First-principles data

DFT (r2SCAN) gives interstitial boron at the commensurate Ru(0001)/NiAl(110) interface (solute coverage 1 atom per 0.93 nm², 8:15 coincidence cell, 30° rotation, Ru strained -0.2% and -2.2%) (remark: not checked against measurements; an idealized interface, with no sites tried inside the Ru; the conductor would break within itself first) a free-surface segregation energy from an interstitial site in bulk NiAl (negative if bound) (solute on the Ru fracture surface) of -2.98 eV. r2SCAN+rVV10 gives interstitial N at the coincidence interface of NiAl(110) with two sheets of graphene (one solute atom per 1.04 nm², matched at 9:20 surface cells, rotated by 30°, graphene strained by 0.8% and -1.2%) (remark: not checked against measurements; an idealized interface, with no sites tried inside the graphene) a surface segregation energy of an interstitial solute from bulk NiAl onto the NiAl fracture surface (< 0 when bound) of -1.77 eV. DFT (r2SCAN) gives interstitial B at the coincidence interface of NiAl(110) with bcc Ta(110) (solute coverage 1 atom per 0.70 nm², 2:3 coincidence cell, 0° rotation, Ta strained 0.1% and 0.1%) (remark: not checked against measurements; an idealized interface, with no sites tried inside the Ta; the conductor would break within itself first) a free-surface segregation energy from an interstitial site in bulk NiAl (negative if bound) (solute on the Ta fracture surface) of -3.17 eV.